When wurtzite GaN alloyed with Ca and Hf at 8.33% and 8.33% of the cation sites, respectively ((0001) film at 0% biaxial strain, one quasi-random Ga40Ca4Hf4N48 cell) is calculated with r2SCAN+rVV10 (remark: not checked against measurements), the longitudinal wave velocity along the c axis at constant electric displacement is 7.07 km s⁻¹. When molybdenum incorporated on the hafnium sublattice in baddeleyite-type HfO₂ (net spin 1 μB at charge +1 and 2 μB at charge 0) is calculated with r²SCAN (remark: such values missed their lab check), the emission bandwidth at 0 K for electron capture by a center of charge +1 is 0.54 eV. We ran a mean-field microkinetic model on r2SCAN+rVV10//rev-vdW-DF2 (worse than guessing on published processes) on thermal ALD of Mo on Mo(110) from MoHCp(CO)3, then chd (doses: 10 Pa for 2 s then 100 Pa for 10 s, with 5 s purges, chd: 1,3-cyclohexadiene) (remark: this model missed its lab check; the model has no sink for the precursor's carbon, so any that stays limits growth; no growth of Mo, with solid C favoured; that may be false, as this functional puts deposition too far uphill; not yet steady) and found that its net number of Mo atoms deposited per unit area per cycle at 200 °C is 0.014 atoms/nm². When the band of the symmetric N-H stretch of weakly hydrogen-bonded NH2 bonded to Si (2 modes per cell) at the reacting site before the step N-H* + SiH3(NiPr2) → N-SiH3* + HNiPr2 on β-Si3N4(0001) with 6.0 NH2 and 6.0 NH per nm² (1.5 nm² cell) is calculated with GGA-PBEsol (remark: not checked against measurements), the per-cell infrared absorption intensity for light polarized normal to the surface is 4.2 km/mol. We ran r2SCAN+rVV10//rev-vdW-DF2 on NH₃* + F* → NH₂* + HF* on CoAl(110) (Al/Co termination) (remark: not checked against measurements; the slab's lower magnetic state isn't used) and found that its reaction energy E_rxn, non-interacting separate adsorbates is 1.15 eV. When an O atom (bonded to 1 In, 1 Ga and 2 Zn; 3.29 Å from the defect) at interstitial H (charge +1; as a hydroxyl; nearest metals Zn at 2.3 Å, Zn at 2.4 Å, Ga at 2.5 Å, Ga at 2.8 Å and In at 3.2 Å) in InGaZnO₄ quenched into the amorphous state at 270 K ps⁻¹ is calculated with LAK on r2SCAN geometries (remark: such values missed their lab check; a learned potential made the glass), the ¹⁷O NMR quadrupolar coupling parameter C_Q is -3.69 MHz. When gaseous TaI2⁻ (triplet, anion of: tantalum diiodide) is calculated with B2GP-PLYP-D3(BJ)//ωB97X-D3(BJ) (remark: the singlet is spin-contaminated, so the true gap is probably about twice this; a ground state's spin is unsure), the singlet–triplet electronic energy gap (ES − ET) is 0.27 eV. We ran optB88-vdW//r2SCAN+rVV10 on the reaction HCOOH → CHO2* + H* (by C-H scission) on bare (0001) face of ruthenium (1.01 nm² cell) (remark: not checked against measurements) and found that its reaction energy before product desorption, relative to the separated reactants, with the surface annealed is -1.38 eV. We ran r2SCAN on HSE06 geometries on a manganese substitutional in Si (charge 0, spin 3/2, about C3v symmetry, nucleus: Si with 4 Si at 2.33 to 2.36 Å, 3.85 Å from the atom with the most spin, mean of 3 alike) (remark: may be spin-contaminated) and found that its net spin within the atom's Voronoi cell is 0.002 electrons. We ran r²SCAN on an O atom (bonded to 2 Ga and 1 Zn; 3.39 Å from the defect) at interstitial H (charge -1; as H on metal; nearest metals Zn at 1.6 Å, Zn at 1.8 Å, Zn at 2.8 Å, Zn at 3.2 Å and Ga at 3.3 Å) in a-Ga-Zn-O (cation ratio Ga:Zn = 1:2) (remark: such values missed their lab check; a learned potential made the glass; usually not the lowest form at this charge; includes a lasting rearrangement of the glass) and found that its ¹⁷O NMR quadrupolar coupling parameter C_Q is 4.49 MHz and its quadrupolar asymmetry is 0.33. We ran r2SCAN+rVV10 on B-doped wurtzite GaN with B on 6.25% of cation sites (stress-free, one quasi-random Ga45B3N48 cell) (remark: not checked against measurements) and found that its k_t² is 1.2 %. We ran PBEsol on r2SCAN geometries on amorphous W₆₄B₂₀N₁₆ with one added Al atom (relaxed from the largest voids, mean over sites) (remark: the same calculation in r2SCAN missed its lab check; a learned potential made the glass; other atoms move most in some hops; single hops understate the barrier to diffusion) and found that its minimum single-hop barrier is 1.34 eV and its dissolution energy at the saddle point of the lowest-barrier hop, relative to bulk Al is 1.69 eV.